Formula & Symmetry & System & Method & Remark & Surface energy [J/m2] \\
\hline
B2 CoAl & Pm-3m & (110) surface, 10.0 Å film & PW91 & doubtful: it includes the strain energy of another functional's geometry & 2.1 \\
InCu3O2 & R-3m & (0001) surface, 16.2 Å film & DFT (PBEsol) & - & 0.2 \\
PtNi3 & C2/m & (001) surface, 8.5 Å film & DFT-LDA & doubtful: it includes the strain energy of another functional's geometry & 2.7 \\
RhGe & Pnma & (100) surface, 5.7 Å film & DFT (PBE) & - & 1.9 \\
tetragonal KFe$_2$As$_2$ & I4/mmm & (101) slab, 3.6 Å film & r2SCAN meta-GGA & doubtful: it includes the strain energy of another functional's geometry & 0.7 \\
wurtzite AlN & P63mc & (11-20) surface, 4.7 Å film & DFT (PBE) & - & 2.3 \\
NiAs-type IrSn & - & (11$\bar{2}$0) slab, 8.1 Å film & SevenNet-0 (machine-learned potential) & - & 1.3 \\
tetragonal diiron arsenide (Fe$_2$As) & P4/nmm & (001) slab, 17.3 Å film & PET-OMat-S (machine-learned potential) & - & 0.7 \\
tetragonal Li$_4$AgCl$_5$ & I4/mmm & (100) slab, 5.6 Å film & PET-MAD-S 1.6 (machine-learned potential) & - & 0.4 \\
orthorhombic InGa$_2$As$_3$ & Imm2 & (010) slab, 18.7 Å film & DFT (PBE) & - & 0.5 \\
karrooite (magnesium dititanate) & Cmcm & (001) slab, 15.2 Å film & rigid-ion Morse (force field) & - & 1.4 \\
Zr2CN & R-3m & (10-10) surface, 4.7 Å film & DFT (PBEsol) & - & 3.4 \\